{"compound": "interstitial H in amorphous In-Ga oxide (In:Ga = 3:1)", "system": "180-atom sample no. 4", "method": "HSE06 (relaxed in HSE06) + transition-state theory with r2SCAN prefactors", "remark": "a learned potential made the glass; the activation energy is too high, to judge by measurements; corrected for the glass's own relaxation", "log10 of the pre-exponential factor of the diffusion coefficient in cm²/s, q = +1, from 100 to 400 °C": -1.8}
{"compound": "V_O defect in amorphous In-Zn oxide, In/Zn = 2/1", "system": "N = 168 atoms, sample 5", "method": "HSE06 + transition-state theory with r2SCAN prefactors", "remark": "a learned potential made the glass; not checked against measurements; corrected for the glass's own relaxation", "log10 of the pre-exponential factor of the diffusion coefficient in cm²/s, q = +2, from 100 to 400 °C": -0.4}
{"compound": "missing oxygen atom in amorphous In-Ga-Zn oxide with In, Ga and Zn in the atomic ratio 5:1:6", "system": "N = 162 atoms, sample 2", "method": "HSE06 + transition-state theory with r2SCAN prefactors", "remark": "a learned potential made the glass; not checked against measurements; corrected for the glass's own relaxation", "log10 of the pre-exponential factor of the diffusion coefficient in cm²/s, q = +2, from 100 to 400 °C": -0.1}
{"compound": "amorphous indium gallium zinc oxide (In:Ga:Zn = 4:1:1 in atomic ratio) with interstitial hydrogen", "system": "N = 174 atoms, sample 4", "method": "HSE06 (relaxed in HSE06) + transition-state theory with r2SCAN prefactors", "remark": "a learned potential made the glass; the activation energy is too high, to judge by measurements", "log10 of the pre-exponential factor of the diffusion coefficient in cm²/s, q = +1, from 100 to 400 °C": -0.2}
{"compound": "a-In-Ga-O (In:Ga = 1:2) containing an H_i defect", "system": "N = 180 atoms, sample 4", "method": "HSE06 (relaxed in HSE06) + transition-state theory with r2SCAN prefactors", "remark": "a learned potential made the glass; the activation energy is too high, to judge by measurements", "log10 of the pre-exponential factor of the diffusion coefficient in cm²/s, q = +1, from 100 to 400 °C": -1.4}
{"compound": "interstitial H in amorphous In-Ga-Zn oxide (In:Ga:Zn = 1:1:4)", "system": "156-atom sample no. 6", "method": "HSE06 (relaxed in HSE06) + transition-state theory with r2SCAN prefactors", "remark": "a learned potential made the glass; the activation energy is too high, to judge by measurements", "log10 of the pre-exponential factor of the diffusion coefficient in cm²/s, q = +1, from 100 to 400 °C": -0.9}
{"compound": "interstitial H in amorphous In-Ga-Zn oxide (In:Ga:Zn = 2:1:1)", "system": "171-atom sample no. 1", "method": "HISS + transition-state theory with r2SCAN prefactors", "remark": "a learned potential made the glass; the activation energy is too high, to judge by measurements", "log10 of the pre-exponential factor of the diffusion coefficient in cm²/s, q = +1, from 100 to 400 °C": -1.4}
{"compound": "V_O defect in amorphous In-Zn oxide, In/Zn = 1/5", "system": "N = 150 atoms, sample 5", "method": "HSE06 + transition-state theory with r2SCAN prefactors", "remark": "a learned potential made the glass; not checked against measurements", "log10 of the pre-exponential factor of the diffusion coefficient in cm²/s, q = +2, from 100 to 400 °C": -0.3}
{"compound": "a-Ga-Zn-O (Ga:Zn = 5:1) containing an H_i defect", "system": "N = 174 atoms, sample 6", "method": "HSE06 + transition-state theory with r2SCAN prefactors", "remark": "a learned potential made the glass; the activation energy is too high, to judge by measurements", "log10 of the pre-exponential factor of the diffusion coefficient in cm²/s, q = +1, from 100 to 400 °C": -0.7}
{"compound": "amorphous indium gallium zinc oxide (In:Ga:Zn = 2:2:1 in atomic ratio) with interstitial hydrogen", "system": "N = 168 atoms, sample 6", "method": "HISS + transition-state theory with r2SCAN prefactors", "remark": "a learned potential made the glass; the activation energy is too high, to judge by measurements; corrected for the glass's own relaxation", "log10 of the pre-exponential factor of the diffusion coefficient in cm²/s, q = +1, from 100 to 400 °C": -1.3}